Relaxed structures from a DFT study of these cases:
- tetrakis(dimethylamido)hafnium adsorbed on a full inhibitor layer of 1-hexyne (bound by BuCCH + OH* → C6H9* + H2O; 5.0 per nm²) on amorphous HfO2 with 6.7 OH per nm²
- the reaction Hf(NMe2)4 → HfC8H24N4(H)* (in which the surface's O-H bond parts, with what it took from the surface in brackets; Hf(NMe2)4 = tetrakis(dimethylamido)hafnium) at a full inhibitor layer of 1-hexyne (bound by BuCCH + OH* → C6H9* + H2O; 5.0 per nm²) on amorphous HfO2 with 6.7 OH per nm²
- the reaction O-H* + Hf(NMe2)4 → O-Hf(NMe2)3* + HNMe2 (Hf(NMe2)4 = tetrakis(dimethylamido)hafnium) at a full inhibitor layer of 1-hexyne (bound by BuCCH + OH* → C6H9* + H2O; 5.0 per nm²) on amorphous HfO2 with 6.7 OH per nm²
- tetrakis(dimethylamido)hafnium adsorbed on a full inhibitor layer of 1-hexyne (bound by BuCCH + OH* → C6H9* + H2O; 5.0 per nm²), less one molecule per cell, on amorphous HfO2 with 6.7 OH per nm²
- the reaction Hf(NMe2)4 → HfC8H24N4(H)* (in which the surface's O-H bond parts, with what it took from the surface in brackets; Hf(NMe2)4 = tetrakis(dimethylamido)hafnium) at a full inhibitor layer of 1-hexyne (bound by BuCCH + OH* → C6H9* + H2O; 5.0 per nm²), less one molecule per cell, on amorphous HfO2 with 6.7 OH per nm²
- the reaction O-H* + Hf(NMe2)4 → O-Hf(NMe2)3* + HNMe2 (Hf(NMe2)4 = tetrakis(dimethylamido)hafnium) at a full inhibitor layer of 1-hexyne (bound by BuCCH + OH* → C6H9* + H2O; 5.0 per nm²), less one molecule per cell, on amorphous HfO2 with 6.7 OH per nm²

They can include metastable forms and reference structures, such as a clean host or a free molecule. Learned potentials proposed many of the starting structures, and made any amorphous part.

A slab (C38H78Hf29N4O58), relaxed in r2SCAN+rVV10 with the first 49 atoms held:
207
Lattice="11.0452 0 0 -0.3012 10.8186 0 0 0 35" pbc="T T F"
H 3.936 6.808 6
O 4.147 7.473 6.655
H 0.503 1.544 7.021
H 2.618 3.776 7.005
O 1.034 0.885 7.479
O 1.971 3.436 7.627
H 6.892 8.544 7.691
O 1.544 9.102 7.869
O 9.528 8.735 8.066
Hf 3.057 7.979 8.209
H 4.377 10.627 8.22
O 2.018 6.307 8.3
O 4.565 9.685 8.311
O 6.901 8.257 8.61
Hf -0.088 9.996 8.559
O 10.165 4.413 8.75
Hf 2.333 1.742 8.914
O 4.261 1.958 8.916
Hf 1.026 4.792 8.981
H 6.879 6.044 8.958
O 9.872 0.572 9.287
O 6.962 5.309 9.578
O 7.571 2.533 9.751
Hf 8.725 8.243 9.782
O 1.72 0.124 9.932
Hf 5.617 9.168 10.042
O 1.548 3.061 10.13
Hf 8.717 4.309 10.109
O 3.958 7.954 10.117
Hf 5.618 2.347 10.356
O 9.403 6.454 10.389
O 10.53 9.066 10.431
O 5.564 0.263 10.567
Hf 8.797 1.012 10.78
O 7.66 9.826 10.836
O 0.983 5.385 10.872
O 5.046 4.194 10.951
O 6.887 7.56 10.973
O 9.74 2.813 11.216
Hf 6.206 5.764 11.69
O 1.466 8.172 11.661
Hf 0.733 10.249 11.7
Hf -0.152 6.857 11.828
Hf 0.517 3.438 11.92
O 7.726 4.499 11.956
O 4.279 2.079 12.061
O 6.846 1.814 12.203
Hf 3.387 7.977 12.179
O 5.192 9.052 12.168
O 9.979 0.18 12.241
O 1.005 1.508 12.362
O 4.158 6.121 12.383
O 2.796 10.185 12.547
Hf 5.165 0.305 12.634
O 10.299 5.038 12.614
O 9.379 8.103 12.741
Hf 4.051 3.93 12.8
Hf 7.356 8.701 12.756
O 2.089 4.073 13.23
O 6.727 6.883 13.472
O 6.648 10.471 13.522
Hf 7.454 3.177 13.607
O 5.792 4.342 13.602
O 0.43 9.909 13.717
O 0.356 6.927 13.91
Hf 10.739 1.047 13.975
O 8.82 1.714 14.249
O -0.066 3.136 14.237
O 2.991 8.137 14.243
O 4.374 0.295 14.511
Hf 10.309 5.17 14.586
Hf 10.083 8.582 14.701
Hf 2.251 10.132 14.718
O 8.339 4.67 14.817
O 7.939 8.772 14.787
O 3.845 3.001 14.891
O 1.555 1.189 15.059
O 6.514 1.984 15.072
Hf 1.86 3.214 15.149
Hf 7.881 0.144 15.167
Hf 7.373 6.554 15.357
O 9.599 10.514 15.366
H 5.617 4.777 15.49
Hf 1.901 7.002 15.491
O 9.448 6.812 15.595
O 1.005 5.088 15.664
O 0.925 8.68 15.876
Hf 4.862 1.558 16.019
O 5.857 5.401 16.202
H 10.307 1.847 16.554
O 6.465 0.093 16.677
O 3.296 6.445 16.735
C 3.134 10.569 16.882
H 8.122 3.231 16.976
C 6.921 7.815 17.125
H 6.017 10.031 17.07
C 2.487 3.432 17.446
H 1.118 0.503 17.512
H -0.037 7.006 17.482
C 10.396 1.756 17.641
C 1.72 2.494 17.691
H 10.384 3.883 17.824
H 9.773 0.902 17.919
C 5.091 2.876 17.917
Hf 4.187 5.121 17.918
C 3.35 9.882 17.878
C 0.794 1.422 18.009
C 8.361 3.145 18.04
H 1.646 7.142 18.137
C 7.083 8.327 18.223
C 9.856 3.027 18.264
H 7.853 2.25 18.407
C 0.585 7.115 18.379
H 7.905 4 18.544
H 9.372 5.791 18.633
H 0.648 5.164 18.84
H 0.309 8.074 18.824
C 5.29 2.225 18.943
H 3.454 8.064 18.896
H 0.862 1.236 19.085
C 3.653 9.128 19.071
H 8.005 10.786 19.111
H 4.737 9.168 19.214
H 9.292 9.592 19.192
H 10.098 3.047 19.334
N 0.339 6.015 19.311
C 5.834 5.6 19.376
O 3.049 5.479 19.459
C 9.943 5.912 19.56
C 7.34 8.787 19.565
C 8.358 9.912 19.671
H 5.874 0.494 19.928
H 9.608 6.833 20.028
H 7.694 7.922 20.133
H 6.412 9.085 20.068
C 5.526 1.506 20.175
H 9.732 5.077 20.225
C 2.942 9.621 20.342
H 2.821 10.708 20.293
C 6.495 5.763 20.398
H 1.93 9.208 20.381
H 2.636 2.654 20.464
H 9.999 1.267 20.662
H 4.569 1.375 20.696
H 7.54 2.029 20.779
H 0.055 8.341 20.784
H 1.224 1.697 20.916
H 10.719 10.668 20.868
C 6.517 2.19 21.132
H 6.349 3.269 21.103
Hf 1.958 5.589 21.143
C 8.612 10.288 21.12
C 1.867 2.524 21.232
C 10.131 0.357 21.251
N 1.115 3.748 21.407
H 8.265 6.203 21.483
H 4.733 9.644 21.512
H 7.73 10.79 21.524
C 3.716 9.241 21.598
H 4.211 3.89 21.736
C 7.21 5.96 21.654
H 3.833 8.152 21.651
H 8.736 9.382 21.718
H 10.243 2.93 21.777
C -0.106 8.025 21.815
H 9.87 7.789 21.928
H 6.551 7.982 21.984
H 2.357 2.194 22.163
H 7.229 5.011 22.204
N 0.708 6.902 22.172
H 10.336 0.647 22.282
C -0.047 3.564 22.254
H 6.347 0.561 22.539
H 10.519 4.519 22.466
C 6.584 7.044 22.541
H 0.079 8.901 22.459
C 6.343 1.658 22.551
C 4.184 4.383 22.714
N 3.373 5.581 22.672
H 5.544 6.772 22.716
H 3.242 0.033 22.827
H 5.351 1.944 22.915
C 3.075 9.767 22.872
H 5.229 4.599 22.982
H 2.094 9.314 23.029
H 8.41 1.868 23.173
H 0.208 3.093 23.219
C 7.412 2.165 23.507
H 3.811 3.657 23.457
H 7.397 3.255 23.567
C 0.403 6.56 23.553
H 8.304 7.734 23.644
H 10.372 6.355 23.675
H 3.689 9.541 23.746
H 0.946 5.673 23.881
C 3.427 6.254 23.947
H 2.882 7.195 23.912
C 7.326 7.283 23.855
H 8.208 5.329 24.235
H 0.649 7.379 24.246
H 4.459 6.48 24.253
H 6.769 8.032 24.428
H 7.266 1.777 24.516
C 7.531 6.041 24.713
H 3.001 5.643 24.762
H 6.586 5.524 24.9
H 7.967 6.3 25.679

A slab (C36H71Hf29N3O58), relaxed in r2SCAN+rVV10 with the first 49 atoms held:
197
Lattice="11.0452 0 0 -0.3012 10.8186 0 0 0 35" pbc="T T F"
H 3.936 6.808 6
O 4.147 7.473 6.655
H 0.503 1.544 7.021
H 2.618 3.776 7.005
O 1.034 0.885 7.479
O 1.971 3.436 7.627
H 6.892 8.544 7.691
O 1.544 9.102 7.869
O 9.528 8.735 8.066
Hf 3.057 7.979 8.209
H 4.377 10.627 8.22
O 2.018 6.307 8.3
O 4.565 9.685 8.311
O 6.901 8.257 8.61
Hf -0.088 9.996 8.559
O 10.165 4.413 8.75
Hf 2.333 1.742 8.914
O 4.261 1.958 8.916
Hf 1.026 4.792 8.981
H 6.879 6.044 8.958
O 9.872 0.572 9.287
O 6.962 5.309 9.578
O 7.571 2.533 9.751
Hf 8.725 8.243 9.782
O 1.72 0.124 9.932
Hf 5.617 9.168 10.042
O 1.548 3.061 10.13
Hf 8.717 4.309 10.109
O 3.958 7.954 10.117
Hf 5.618 2.347 10.356
O 9.403 6.454 10.389
O 10.53 9.066 10.431
O 5.564 0.263 10.567
Hf 8.797 1.012 10.78
O 7.66 9.826 10.836
O 0.983 5.385 10.872
O 5.046 4.194 10.951
O 6.887 7.56 10.973
O 9.74 2.813 11.216
Hf 6.206 5.764 11.69
O 1.466 8.172 11.661
Hf 0.733 10.249 11.7
Hf -0.152 6.857 11.828
Hf 0.517 3.438 11.92
O 7.726 4.499 11.956
O 4.279 2.079 12.061
O 6.846 1.814 12.203
Hf 3.387 7.977 12.179
O 5.192 9.052 12.168
O 9.975 0.175 12.248
O 1.004 1.503 12.363
O 4.158 6.126 12.383
Hf 5.177 0.31 12.635
O 10.298 5.039 12.617
O 2.789 10.183 12.554
O 9.383 8.104 12.748
Hf 4.049 3.93 12.792
Hf 7.366 8.701 12.754
O 2.086 4.082 13.207
O 6.736 6.888 13.473
O 6.657 10.469 13.521
Hf 7.453 3.179 13.611
O 5.793 4.353 13.597
O 0.429 9.899 13.728
O 0.355 6.926 13.91
Hf 10.732 1.042 13.979
O -0.068 3.131 14.225
O 8.819 1.719 14.258
O 2.991 8.14 14.254
O 4.373 0.288 14.504
Hf 10.31 5.169 14.589
Hf 10.087 8.586 14.722
Hf 2.258 10.136 14.718
O 3.85 2.999 14.828
O 8.335 4.678 14.815
O 7.943 8.773 14.793
O 6.503 1.975 15.049
O 1.547 1.178 15.054
Hf 1.862 3.203 15.115
Hf 7.873 0.15 15.173
H 5.62 4.83 15.404
Hf 7.395 6.577 15.357
O 9.597 10.532 15.397
Hf 1.889 6.998 15.484
O 1.019 5.072 15.646
O 9.459 6.811 15.598
O 0.9 8.64 15.915
Hf 4.84 1.577 16.008
O 5.819 5.437 16.147
O 6.437 0.104 16.663
H 10.108 2.279 16.716
O 3.226 6.447 16.797
C 3.133 10.624 16.886
C 6.96 7.826 17.139
H 5.983 10.05 17.069
C 2.588 3.314 17.342
H 8.29 4.063 17.328
H 0.727 0.651 17.546
C 1.726 2.487 17.656
C 10.306 2.257 17.798
H 10.822 4.342 17.807
Hf 4.226 5.079 17.806
C 5.27 2.905 17.851
C 3.245 9.902 17.874
C 0.636 1.617 18.057
H 9.543 1.598 18.227
C 7.101 8.415 18.201
C 8.726 4.162 18.328
H 0.85 6.839 18.329
C 10.163 3.665 18.365
H 8.641 5.209 18.626
H 0.414 8.487 18.805
C 5.394 2.311 18.921
H 10.241 7.199 18.857
H 2.924 8.148 18.942
H 8.082 3.587 18.998
C 0.258 7.423 19.042
H 8.188 0.148 19.138
H 0.748 1.421 19.13
C 3.369 9.139 19.093
H 9.221 9.823 19.203
H 4.431 8.934 19.276
H 10.548 3.682 19.392
O 3.024 5.122 19.364
C 5.68 5.756 19.358
C 7.295 8.928 19.537
C 8.269 10.091 19.677
H 6.331 9.201 19.986
H 3.072 0.119 20.133
H 5.794 0.613 20.052
H 7.661 8.091 20.139
C 5.481 1.655 20.205
H 1.67 9.594 20.339
C 2.731 9.857 20.296
C 6.282 5.937 20.41
N 0.65 7.087 20.397
H 4.473 1.605 20.637
H 9.737 1.519 20.75
H 7.456 2.174 20.916
Hf 1.98 5.634 20.89
H 10.862 0.186 20.965
H 1.012 1.978 21.077
H 6.257 3.431 21.137
C 8.493 10.432 21.142
C 6.415 2.352 21.204
H 9.807 7.52 21.231
C 9.92 0.609 21.326
H 2.537 2.815 21.305
H 8.102 6.298 21.393
C -0.171 7.741 21.386
H -0.065 8.836 21.365
H 9.844 3.501 21.533
N 0.859 4.05 21.526
H 7.866 0 21.574
C 7.042 6.132 21.636
C 3.406 9.51 21.613
H 4.464 9.797 21.558
C 1.502 2.765 21.662
H 8.717 9.514 21.695
H 3.405 8.424 21.757
H 4.294 4.352 21.913
H 6.464 8.189 21.929
C 10.578 4.1 22.094
H 10.204 5.126 22.101
H 7.032 5.201 22.217
H 10.066 0.897 22.369
H 0.087 7.411 22.4
C 6.541 7.28 22.527
H 6.183 0.763 22.644
C 6.162 1.859 22.624
N 3.137 5.981 22.564
H 3.09 0.478 22.675
H 1.526 2.42 22.709
C 3.993 4.844 22.846
C 2.751 10.211 22.795
H 5.145 2.141 22.921
H 5.522 7.056 22.851
H 1.697 9.931 22.882
H 10.565 3.732 23.133
H 8.187 2.143 23.341
H 4.925 5.142 23.35
H 8.436 7.856 23.373
H 3.503 4.099 23.495
C 7.166 2.411 23.625
H 2.105 7.509 23.569
H 7.112 3.501 23.67
C 7.443 7.551 23.728
H 3.242 9.96 23.737
C 2.795 6.687 23.774
H 8.125 5.541 24.214
H 3.684 7.131 24.255
H 7.041 8.411 24.274
H 2.325 6.03 24.525
H 6.984 2.029 24.631
C 7.595 6.373 24.683
H 6.619 6.004 25.011
H 8.16 6.657 25.572

A slab (C38H78Hf29N4O58), relaxed in r2SCAN+rVV10 with the first 49 atoms held:
207
Lattice="11.0452 0 0 -0.3012 10.8186 0 0 0 35" pbc="T T F"
H 3.936 6.808 6
O 4.147 7.473 6.655
H 0.503 1.544 7.021
H 2.618 3.776 7.005
O 1.034 0.885 7.479
O 1.971 3.436 7.627
H 6.892 8.544 7.691
O 1.544 9.102 7.869
O 9.528 8.735 8.066
Hf 3.057 7.979 8.209
H 4.377 10.627 8.22
O 2.018 6.307 8.3
O 4.565 9.685 8.311
O 6.901 8.257 8.61
Hf -0.088 9.996 8.559
O 10.165 4.413 8.75
Hf 2.333 1.742 8.914
O 4.261 1.958 8.916
Hf 1.026 4.792 8.981
H 6.879 6.044 8.958
O 9.872 0.572 9.287
O 6.962 5.309 9.578
O 7.571 2.533 9.751
Hf 8.725 8.243 9.782
O 1.72 0.124 9.932
Hf 5.617 9.168 10.042
O 1.548 3.061 10.13
Hf 8.717 4.309 10.109
O 3.958 7.954 10.117
Hf 5.618 2.347 10.356
O 9.403 6.454 10.389
O 10.53 9.066 10.431
O 5.564 0.263 10.567
Hf 8.797 1.012 10.78
O 7.66 9.826 10.836
O 0.983 5.385 10.872
O 5.046 4.194 10.951
O 6.887 7.56 10.973
O 9.74 2.813 11.216
Hf 6.206 5.764 11.69
O 1.466 8.172 11.661
Hf 0.733 10.249 11.7
Hf -0.152 6.857 11.828
Hf 0.517 3.438 11.92
O 7.726 4.499 11.956
O 4.279 2.079 12.061
O 6.846 1.814 12.203
Hf 3.387 7.977 12.179
O 5.192 9.052 12.168
O 9.982 0.176 12.251
O 1.008 1.496 12.348
O 4.183 6.125 12.363
Hf 5.145 0.294 12.64
O 10.285 5.03 12.597
O 2.804 10.19 12.557
Hf 7.375 8.701 12.745
Hf 4.053 3.942 12.827
O 9.391 8.105 12.779
O 2.077 4.035 13.157
O 6.749 6.893 13.467
O 6.69 10.468 13.491
Hf 7.48 3.173 13.578
O 5.801 4.326 13.644
O 0.443 9.908 13.721
O 0.369 6.88 13.905
Hf 10.797 1.069 13.979
O 8.868 1.755 14.235
O -0.031 3.156 14.226
O 2.999 8.107 14.24
O 4.464 0.09 14.578
Hf 10.259 5.17 14.583
Hf 10.146 8.6 14.734
O 3.857 2.744 14.785
O 8.283 4.742 14.825
Hf 2.246 10.081 14.755
O 7.924 8.76 14.852
O 6.558 1.927 15.03
Hf 7.918 0.167 15.132
O 1.586 1.208 15.062
Hf 1.9 3.348 15.111
H 5.654 5.01 15.119
O 3.22 5.139 15.246
Hf 7.462 6.674 15.356
Hf 1.942 6.842 15.419
O 9.624 10.538 15.389
O 9.49 6.843 15.62
O 0.776 5.058 15.822
Hf 4.895 1.52 15.941
O 0.924 8.614 15.855
O 5.775 5.552 15.961
H 9.869 2.535 16.51
O 6.599 0.066 16.72
C 3.071 10.529 16.92
Hf 4.04 5.184 17.078
O 2.991 6.847 17.145
H 6.135 10.01 17.106
H 0.485 0.974 17.172
H 8.575 3.531 17.153
C 9.251 2.708 17.394
C 7.089 7.564 17.391
H 8.631 1.815 17.542
C 2.521 3.448 17.462
C 5.327 3.124 17.6
C 1.812 2.476 17.729
H -0.172 6.806 17.994
C 3.63 10.734 17.996
C 0.935 1.374 18.086
H 0.64 9.021 18.143
H 10.807 3.799 18.369
H 1.539 0.556 18.476
H 2.184 7.316 18.503
C 7.467 7.839 18.524
C 6.044 2.986 18.588
C 10.109 2.994 18.616
H 0.888 5.506 18.56
C 0.405 6.44 18.851
C 10.9 1.783 19.085
H 5.549 0.366 19.242
H 10.23 0.927 19.22
N 1.446 7.412 19.248
C 0.923 8.791 19.174
C 4.223 10.803 19.323
H 9.501 3.364 19.439
H 7.761 2.234 19.489
C 3.818 5.327 19.538
H 1.702 9.487 19.483
H 8.464 10.227 19.516
H 8.001 4.696 19.571
C 6.892 2.85 19.748
H 10.755 6.262 19.679
H 4.319 9.768 19.679
C 7.991 8.152 19.838
H 0.069 8.897 19.846
H 9.047 7.856 19.877
H 3.823 1.867 20.136
H 0.318 1.978 20.056
H 6.852 9.961 20.148
C 7.891 9.627 20.231
H 2.691 0.548 20.336
H 1.13 4.16 20.349
C 7.368 4.198 20.312
C 3.756 0.801 20.376
H 5.087 7.535 20.388
H 6.368 2.29 20.532
H 6.511 4.86 20.453
C 4.068 4.814 20.635
H 7.491 7.543 20.598
Hf 2.243 6.725 21.24
H 9.361 1.067 21.427
C 1.039 3.969 21.422
C 5.134 7.801 21.446
H 5.052 3.219 21.52
H 8.911 3.257 21.471
H 9.449 5.695 21.516
H 5.518 8.827 21.527
H 1.589 3.034 21.618
H -0.021 3.771 21.643
C 8.113 3.991 21.621
C 8.407 9.837 21.645
H 9.418 9.422 21.702
C 4.281 0.46 21.771
C 4.388 4.032 21.825
H 1.999 9.621 21.77
H 4.007 10.188 21.832
H 5.325 0.784 21.871
H 5.884 7.147 21.916
C 8.727 0.47 22.086
H 7.724 0.904 22.058
N 3.846 7.673 22.097
H 0.288 9.911 22.103
H 3.467 3.555 22.153
N 1.557 5.07 22.201
C 8.708 5.262 22.194
N 0.945 7.898 22.337
H 7.801 9.241 22.339
H 7.435 3.534 22.351
H 7.948 6.028 22.371
C 1.169 9.325 22.408
H 2.387 0.943 22.723
H 5.939 5.25 22.685
C 3.456 0.982 22.943
C 5.02 4.761 23.011
H 9.108 0.581 23.104
H 9.206 5.066 23.145
H 10.033 8.043 23.143
H 3.701 2.006 23.199
H 4.348 5.554 23.341
H 10.805 6.465 23.297
C -0.056 7.532 23.317
H 1.411 9.635 23.436
C 3.948 8.08 23.483
C 1.568 4.771 23.612
H 4.271 9.127 23.579
H 3.628 0.381 23.839
H 5.881 2.957 23.834
H 2.198 3.896 23.837
H 0.561 4.536 23.99
H 4.697 7.48 24.024
H 2.99 7.97 23.993
C 5.34 3.845 24.186
H 1.949 5.619 24.187
H 0.268 7.813 24.334
H 4.412 3.475 24.634
H 7.119 4.899 24.834
C 6.166 4.561 25.247
H 5.638 5.443 25.62
H 6.378 3.914 26.099
